| formula | symmetry | case | method | remark | ω_max(Γ) [cm^-1] | lab value |
|---|---|---|---|---|---|---|
| tetragonal scheelite BiVO4 | I41/a | +2% biaxial strain in the (001) plane | PBEsol | without LO-TO splitting | 796 | unstrained BiVO4 (C2/c): highest zone-centre phonon 820 cm⁻¹ (powder, symmetric V-O stretching, Raman-active modes only, Raman spectroscopy) |